First-principles data

According to DFT (r2SCAN), AlSiPo [R-3m, no. 166] has a net magnetic moment of 0.00 μB/atom.
According to DFT (r2SCAN), TiPt2 [Immm, no. 71] has a net magnetic moment of 0.00 μB/atom.